Simulation summary

| Crystal | Space group | Case | Functional | Result |
|---|---|---|---|---|
| monoclinic Bi$_4$In$_8$Ga$_4$O$_{21}$ | Cm | wavelength: 633, thickness: 10 | PBEsol | reflectivity difference ΔR between polarisations at λ = 633 nm 11 points; volume-normalized absorption cross-section of a small spherical particle in water, averaged over λ = 400–700 nm 12.8 μm² per μm³; volume-normalized absorption cross-section of a small spherical particle in water, averaged over λ = 700–1350 nm 25.2 μm² per μm³; average interband ε$_2$ from 800 to 2500 nm 1.8 |
| Zr2TiS3Cl3 | Pmmn | - | r2SCAN+rVV10 | reflectivity difference ΔR between polarisations at λ = 633 nm 9 points |
| tetragonal Li$_2$Cu$_4$AlSi | P4/mmm | - | r2SCAN | reflectivity difference ΔR between polarisations at λ = 633 nm 1 points; color coordinate difference a* − b* 14 |
| rhombohedral LiMoO$_3$ | R3c | - | r2SCAN | reflectivity difference ΔR between polarisations at λ = 633 nm 45 points; average interband ε$_2$ from 800 to 2500 nm 2.6; volume-normalized absorption cross-section of a small spherical particle in water, averaged over λ = 700–1350 nm 31.1 μm² per μm³; volume-normalized absorption cross-section of a small spherical particle in water, averaged over λ = 400–700 nm 12.8 μm² per μm³ |
| cubic Si$_7$C$_8$P | F$\bar{4}$3m | - | r2SCAN | reflectivity difference ΔR between polarisations at λ = 633 nm 0 points; average interband ε$_2$ from 800 to 2500 nm 0.5; volume-normalized absorption cross-section of a small spherical particle in water, averaged over λ = 700–1350 nm 25.9 μm² per μm³; volume-normalized absorption cross-section of a small spherical particle in water, averaged over λ = 400–700 nm 6.3 μm² per μm³ |
| cubic KBa$_3$Ta$_4$O$_{12}$ | Im$\bar{3}$m | - | r2SCAN | reflectivity difference ΔR between polarisations at λ = 633 nm 0 points; color coordinate difference a* − b* 20 |
| rhombohedral Li$_2$Cu$_5$S$_5$ | R$\bar{3}$m | - | r2SCAN | reflectivity difference ΔR between polarisations at λ = 633 nm 16 points; average interband ε$_2$ from 800 to 2500 nm 6.6; volume-normalized absorption cross-section of a small spherical particle in water, averaged over λ = 700–1350 nm 23.3 μm² per μm³; volume-normalized absorption cross-section of a small spherical particle in water, averaged over λ = 400–700 nm 8.9 μm² per μm³ |
| CaLaO2 | Fd-3m | - | r2SCAN | reflectivity difference ΔR between polarisations at λ = 633 nm 0 points; color coordinate difference a* − b* -54 |